First-principles data

HSE06 on r2SCAN geometries predicts that a Ga atom (with a share of the trapped electrons; neighbours O at 1.84, 1.87 and 1.88 Å; nearest metal In at 2.63 Å; 5.1 Å from the defect) at interstitial H (charge -1; as a hydroxyl; nearest metals Zn at 2.3 Å, Ga at 2.3 Å, In at 2.6 Å, Ga at 2.7 Å and Ga at 3.2 Å) in amorphous InGaZnO4 (remark: such values missed their lab check; a learned potential made the glass; it may ionize in a larger cell; metals trap two of the electrons, and in HSE06 such forms are almost never as stable as charge +1; includes a lasting rearrangement of the glass; the sign means little, as η is near 1) has a ⁷¹Ga quadrupolar coupling constant C_Q of 7.8 MHz and an EFG asymmetry parameter η of 0.90.

HSE06 on r2SCAN geometries predicts that an O atom (bonded to 3 Ga; 3.45 Å from the defect) at an O vacancy holding two H (charge +2; as one H on metal and a hydroxyl; the missing O was bonded to 3 Ga; nearest metals Ga at 1.8 Å, Ga at 1.9 Å, Ga at 2.2 Å, Ga at 2.8 Å and Ga at 2.9 Å) in a-Ga₂O₃ (remark: such values missed their lab check; a learned potential made the glass) has an electric quadrupole coupling constant C_Q of the O-17 nucleus of 6.08 MHz.

HSE06 ΔSCF on r2SCAN+rVV10 geometries gives a surface Al atom (bonded to 3 O, and to S of the adsorbate; 0.6 Å above the adsorbate-free surface's top heavy atom) beside reacted H2S (split into SH (on Al) and H (on O)) on clean α-Al₂O₃(0001) slab (θ = 0.73 nm⁻²) (remark: its lab check passed, but had no case like this; other products may be lower) a binding energy offset of the aluminum 2p3/2 photoemission peak from the substrate's own peak of -0.25 eV.

r2SCAN+rVV10 predicts that a surface Ru atom (bonded to H and 9 Ru; level with the adsorbate-free surface's top heavy atom; one of 6 alike) beside reacted PH3 (split into P (on Ru) and 3 × H (on Ru)) on pristine ruthenium (0001) substrate (θ = 0.99 nm⁻²) (remark: other products may be lower) has a Ru-H bond distance of 1.92 angstrom, a smallest bond length d(Ru–Ru) of 2.59 angstrom and a length of the longest ruthenium–ruthenium bond of 2.72 angstrom.

transition-state theory on optB88-vdW//r2SCAN+rVV10 gives the reaction BuCHCH2 → C6H11* + H* (by C-H scission, on the surface's metal atoms; BuCHCH2 = 1-hexene) on bare TiN(100) (1.16 nm² cell, gas at 10 Pa) (remark: r2SCAN+rVV10 missed its lab check on sticking probabilities; assumes that the H is carried off; crowded by its periodic images) a log10(net TOF / s⁻¹) at 150 °C, without competing reactions of -5.2, a log10(net TOF / s⁻¹) at 250 °C, without competing reactions of -4.4, a log10(net TOF / s⁻¹) at 350 °C, without competing reactions of -3.8 and a log10(net TOF / s⁻¹) at 450 °C, without competing reactions of -3.3.

optB88-vdW//rev-vdW-DF2 gives the reaction Mo((CH3)3CN)(N(CH3)2)2* → Mo((CH3)3CN)(N(CH3)2)* + N(CH3)2* on Si-terminated tetragonal MoSi2(112) (remark: this method puts whole depositions too far uphill) a reaction energy relative to isolated adsorbed species, without coadsorbate interactions of -0.62 eV.

DFT-HSE06 gives interstitial N in 4H-SiC [P63mc] (4H polytype, charge +2, spin 1/2, about Cs symmetry, nucleus: C with 4 Si at 1.84 to 1.90 Å, 3.66 Å from the atom with the most spin, mean of 4 alike) a smallest-magnitude principal value of the ¹³C hyperfine tensor of 5.20 MHz, a ¹³C hyperfine tensor eigenvalue with the second-largest absolute value of 5.23 MHz, a largest-magnitude principal value of the ¹³C hyperfine tensor of 13.5 MHz and a core-polarization correction to the ¹³C Fermi-contact hyperfine coupling of -2.59 MHz.

r2SCAN with semicore states gives a Ga atom (bonded to 6 O at 1.86 to 2.24 Å) in amorphous In-Ga oxide (In:Ga = 1:2) (defect-free, quenched sample 1) (remark: such values missed their lab check; a learned potential made the glass) a ⁷¹Ga quadrupolar coupling constant C_Q of -28.6 MHz.